Crystal & Space group & System & Functional & Remark & Result \\
\hline
NbAs & I41md & suspended (001)-oriented film, 0.59 nm in thickness,, thickness: 4 atomic layers, surfaces: nonequivalent, top termination: Nb & PBEsol on rescaled r2SCAN geometries & - & density of states at the Fermi level 0.797 states/(eV atom) \\
the fourth intermediate in the aqueous cleavage of the Si-O bond of Si(NH2)2(OH)-OSiH3 (a cluster model of silicon oxynitride) by HF & - & 3 further explicit waters, etchant at 1 mol/L, associative path; at this point: adduct & ωB97M-V/SMD//B3LYP-D4 & - & Si-O Wiberg bond order (bond to the leaving group) 0.57; intrinsic atomic orbital charge on the central Si 1.83 e; intrinsic atomic orbital charge on the leaving O -1.04 e; Si-F Wiberg bond order (new bond) 0.46 \\
gas-phase reaction Ti(OMe)4(NCMe) → Ti(OMe)4 + MeCN & - & NCMe: acetonitrile & CCSD(T)//PBE0-D3(BJ) & not checked against measurements; a ligand is only loosely held & bond dissociation enthalpy at 298 K 24.9 kJ/mol \\
O(ads) on bare Cu(100), atomic adsorption & - & coverage of 0.99 nm⁻² & RPBE & the same calculation in r2SCAN+rVV10 missed its lab check & adsorption energy (negative if bound) -4.54 eV; adsorption energy (against half a free O2 molecule) -1.64 eV \\